Crystal	Space group	Method	Result
rhombohedral NdTlSe2	R-3m, No. 166	r2SCAN+rVV10	average Bader charge of Tl 0.57 e; average Bader charge of Nd 1.86 e; average Bader charge of Se -1.22 e
hexagonal FeY6Te2	P-62m, No. 189	r2SCAN+rVV10	average Bader charge of Y 1.10 e; average Bader charge of Fe -2.94 e; average Bader charge of Te -1.82 e
PbV6O11	Cc	r2SCAN+U	average Bader charge of Pb 1.44 e; average Bader charge of V 2.03 e; average Bader charge of O -1.24 e
Fe3Ni	I4/mmm	r²SCAN	average Bader charge of Fe 0.15 e; average Bader charge of Ni -0.46 e
orthorhombic GaIn5Mg6	Cmmm, No. 65	r²SCAN	average Bader charge of Mg 1.45 e; average Bader charge of In -1.45 e; average Bader charge of Ga -1.42 e
tetragonal AlNi12Fe3	P4/mmm, No. 123	r²SCAN	average Bader charge of Fe 0.53 e; average Bader charge of Ni -0.30 e; average Bader charge of Al 2.03 e
orthorhombic Al5O9B	Cmc2_1, No. 36	r²SCAN	average Bader charge of Al 2.59 e; average Bader charge of B 2.43 e; average Bader charge of O -1.71 e
triclinic C22H16Cl2N6O4	P-1, No. 2	r2SCAN+rVV10	average Bader charge of C 0.46 e; average Bader charge of H 0.19 e; average Bader charge of O -1.19 e; average Bader charge of N -1.32 e; average Bader charge of Cl -0.19 e
Sc2MgCu3	P-3m1	r²SCAN	average Bader charge of Sc 1.50 e; average Bader charge of Mg 1.53 e; average Bader charge of Cu -1.51 e
monoclinic PtSrP2	P2/m, No. 10	r²SCAN	average Bader charge of Sr 1.46 e; average Bader charge of Pt -0.56 e; average Bader charge of P -0.45 e
tetragonal AuTaTi	P4/nmm, No. 129	r²SCAN	average Bader charge of Ti 1.26 e; average Bader charge of Ta -0.28 e; average Bader charge of Au -0.98 e
cubic TaKI6	F-43m, No. 216	r2SCAN+rVV10	average Bader charge of K 0.89 e; average Bader charge of Ta 1.94 e; average Bader charge of I -0.47 e
monoclinic GaPtSc2	P2_1/m, No. 11	r²SCAN	average Bader charge of Sc 1.57 e; average Bader charge of Pt -2.22 e; average Bader charge of Ga -0.91 e
wurtzite HgTe	P63mc	r2SCAN+rVV10	average Bader charge of Hg 0.17 e; average Bader charge of Te -0.17 e
tetragonal Rh4La2P3	I-4m2, No. 119	r²SCAN	average Bader charge of La 1.62 e; average Bader charge of Rh -0.40 e; average Bader charge of P -0.55 e
triclinic MnMgB2O5	P-1, No. 2	r2SCAN+U	average Bader charge of Mg 1.77 e; average Bader charge of Mn 1.57 e; average Bader charge of B 2.42 e; average Bader charge of O -1.64 e
orthorhombic PbSr2BaO5	Immm, No. 71	r²SCAN	average Bader charge of Ba 1.58 e; average Bader charge of Sr 1.57 e; average Bader charge of Pb 2.08 e; average Bader charge of O -1.36 e
tetragonal SnAuPd6	P4/mmm, No. 123	r²SCAN	average Bader charge of Pd -0.12 e; average Bader charge of Au -0.19 e; average Bader charge of Sn 0.91 e
triclinic CaAs2P	P-1, No. 2	r²SCAN	average Bader charge of Ca 1.45 e; average Bader charge of As -0.57 e; average Bader charge of P -0.30 e
orthorhombic AlZn2Pd5	Pbam, No. 55	r²SCAN	average Bader charge of Pd -0.60 e; average Bader charge of Zn 0.53 e; average Bader charge of Al 1.94 e
C18H18AuN6NaO2S6	P-1	r2SCAN+rVV10	average Bader charge of S 0.39 e
triclinic ZnTlBr3	P1, No. 1	r2SCAN+rVV10	average Bader charge of Tl 0.73 e; average Bader charge of Zn 1.01 e; average Bader charge of Br -0.58 e
CsRb2Sb2Cl9	P-3m1	r2SCAN+rVV10	average Bader charge of Cs 0.89 e; average Bader charge of Rb 0.90 e; average Bader charge of Sb 1.67 e; average Bader charge of Cl -0.67 e
CoSbAsO6	P-31c	r2SCAN+U	average Bader charge of Co 1.50 e; average Bader charge of Sb 3.07 e; average Bader charge of As 2.86 e; average Bader charge of O -1.24 e